Q: What does hybrid DFT (HSE06) give for δ′-niobium nitride (at 1.5 GPa, started as NiAs type)?
A: The density of states within about 0.2 eV of the Fermi level is 0.193 states/eV per atom and the mean Fermi velocity is 5.594 10⁵ m/s.

Q: What does r2SCAN-L give for CdCu$_4$Ti in F-43m (on the lattice of ZrCu4Cd)?
A: The density of states within about 0.2 eV of the Fermi level is 0.441 states/eV per atom.

Q: What does DFT-PBEsol give for Pt$_2$Li$_7$ in P-31m?
A: The density of states within about 0.2 eV of the Fermi level is 0.487 states/eV per atom, the shear modulus (Hill average) is 7.65 GPa, the Young's modulus (Hill average) is 21.53 GPa, the elastic constant C11 is 61.60 GPa, the elastic constant C12 is 44.96 GPa and the elastic constant C13 is 15.05 GPa.

Task: estimate the optPBE-vdW result for CaMgTl2Al in I-4m2.
Answer: density of states within about 0.2 eV of the Fermi level 0.303 states/eV per atom

Q: What does mBEEF give for AgNi$_7$ in Fmm2?
A: The density of states within about 0.2 eV of the Fermi level is 0.680 states/eV per atom, the spin polarisation near the Fermi level is -59.60 % and the largest spin moment on one atom is 0.826 μB.

Q: What does HISS give for Ni$_2$Ru$_3$Mo in Amm2 (+1% uniaxial strain along [100]) (remark: doubtful: the k-mesh, or the interpolation on it, may be too coarse)?
A: The density of states within about 0.2 eV of the Fermi level is 0.657 states/eV per atom.

Q: What does OFR2 give for Sn$_2$HfLa$_2$ in Immm?
A: The density of states within about 0.2 eV of the Fermi level is 0.824 states/eV per atom.

Task: estimate the MS1 result for GaIn$_3$Mg$_4$ in P4/mmm.
Answer: density of states within about 0.2 eV of the Fermi level 0.352 states/eV per atom

Q: What does BLYP give for Nb in Fd-3m?
A: The density of states within about 0.2 eV of the Fermi level is 1.163 states/eV per atom, the shear modulus (Hill average) is 35.82 GPa, the Young's modulus (Hill average) is 99.82 GPa, the elastic constant C11 is 201.6 GPa, the elastic constant C12 is 133.5 GPa and the elastic constant C44 is 37.02 GPa.
As measured, Nb (Im-3m) has a shear modulus of 37 GPa. As measured, Nb (bcc, Im-3m) has a Young's modulus of 104 GPa (polycrystal, 298 K, commercial purity).

Task: estimate the DFT-PBEsol result for RuNiSrGe$_2$ in I-4m2 (+1.6% biaxial strain in the (100) plane).
Answer: density of states within about 0.2 eV of the Fermi level 0.381 states/eV per atom, energy relative to the unstrained cell 3.918 meV/atom and mean in-plane stress, positive in tension 2.231 GPa

Q: What does TPSS give for SnSbSe$_2$ in P2$_1$/m (-1.5% biaxial strain in the (001) plane)?
A: The density of states within about 0.2 eV of the Fermi level is 0.185 states/eV per atom.

Q: What does DFT-PBEsol give for A15 Nb3Sn in Pm-3n (+3% biaxial strain in the (001) plane)?
A: The density of states within about 0.2 eV of the Fermi level is 1.215 states/eV per atom and the mean in-plane stress, positive in tension is 7.910 GPa.

Q: What does DFT (LDA) give for CaPt2AlSn in P4/nmm?
A: The density of states within about 0.2 eV of the Fermi level is 0.582 states/eV per atom.

Q: What does PBEsol+D3(BJ) give for Cu$_4$SrGe$_3$ in P4/mmm (on the lattice of SrAg4Ge3)?
A: The density of states within about 0.2 eV of the Fermi level is 0.470 states/eV per atom.

Q: What does DFT (r2SCAN) give for AgRu$_5$MoW in Amm2 (+2.4% biaxial strain in the (001) plane, other dimensions held) (remark: doubtful: the average over energy may be far from the value at the Fermi level itself, and can even change the other way)?
A: The density of states within about 0.2 eV of the Fermi level is 0.786 states/eV per atom.

Q: What does optPBE-vdW give for YCa$_3$ in Cmmm?
A: The density of states within about 0.2 eV of the Fermi level is 1.794 states/eV per atom, the mean Fermi velocity is 1.601 10⁵ m/s and the energy relative to the P4/nmm structure is 53.27 meV/atom.

Q: What does hybrid DFT (HSE06) give for Al$_3$NiPt$_2$ in R3m?
A: The density of states within about 0.2 eV of the Fermi level is 0.350 states/eV per atom.

Task: estimate the DFT-PBEsol result for Co2NiAl5 in I4mm.
Answer: density of states within about 0.2 eV of the Fermi level 0.534 states/eV per atom

Task: estimate the hybrid DFT (HSE06) result for Co$_2$BaSi in P6$_3$/mmc (-3.6% biaxial strain in the (0001) plane).
Answer: density of states within about 0.2 eV of the Fermi level 0.299 states/eV per atom, spin polarisation near the Fermi level -8.08 % and largest spin moment on one atom 1.750 μB

Task: estimate the HSE12s result for NiPt$_4$RuSi$_4$ in Amm2 (remark: doubtful).
Answer: density of states within about 0.2 eV of the Fermi level 0.259 states/eV per atom

Q: What does AM05 give for PtHf$_3$ in Cmcm?
A: The density of states within about 0.2 eV of the Fermi level is 1.159 states/eV per atom.

Q: What does DFT (LDA) give for OsAc$_2$NaSe$_6$ in Fm-3m?
A: The density of states within about 0.2 eV of the Fermi level is 0.919 states/eV per atom.

Q: What does revTPSS give for PtScNS in P4/mmm?
A: The density of states within about 0.2 eV of the Fermi level is 0.233 states/eV per atom and the mean Fermi velocity is 10.06 10⁵ m/s.

Q: What does r2SCAN+rVV10+SOC give for AlAu$_6$La$_2$ in P-3m1 (+1.6% uniaxial strain along [0001], other dimensions held)?
A: The density of states within about 0.2 eV of the Fermi level is 0.428 states/eV per atom.

Task: estimate the DFT-PBEsol result for PtYb in Pm-3m (-1.2% biaxial strain in the (111) plane).
Answer: density of states within about 0.2 eV of the Fermi level 0.209 states/eV per atom, mean Fermi velocity 2.944 10⁵ m/s, energy relative to the unstrained cell 3.186 meV/atom and mean in-plane stress, positive in tension -2.313 GPa

Q: What does DFT (r2SCAN) give for Sn$_2$IrCa in Cmcm?
A: The density of states within about 0.2 eV of the Fermi level is 0.349 states/eV per atom.

Task: estimate the DFT (LDA) result for NiRuCo$_4$ in P-6m2.
Answer: density of states within about 0.2 eV of the Fermi level 1.003 states/eV per atom, spin polarisation near the Fermi level -41.73 % and largest spin moment on one atom 1.730 μB

Q: What does DFT (r2SCAN) give for TaNbSe8 in P422?
A: The density of states within about 0.2 eV of the Fermi level is 0.241 states/eV per atom.

Task: estimate the DFT-PBEsol result for BiSn$_2$Ag in P2$_1$/m.
Answer: density of states within about 0.2 eV of the Fermi level 0.459 states/eV per atom

Task: estimate the HSEsol result for CoTi$_5$ in P4/mmm.
Answer: density of states within about 0.2 eV of the Fermi level 0.757 states/eV per atom, spin polarisation near the Fermi level 3.55 % and largest spin moment on one atom 1.544 μB

Task: estimate the r2SCAN+D3(BJ) result for In2B3N4As in Imm2 (+3% biaxial strain in the (001) plane) (remark: doubtful: the k-mesh, or the interpolation on it, may be too coarse).
Answer: density of states within about 0.2 eV of the Fermi level 0.221 states/eV per atom

Task: estimate the DFT (LDA) result for GaMo$_2$C in P-6m2 (remark: doubtful: the average over energy may be far from the value at the Fermi level itself, and can even change the other way).
Answer: density of states within about 0.2 eV of the Fermi level 0.575 states/eV per atom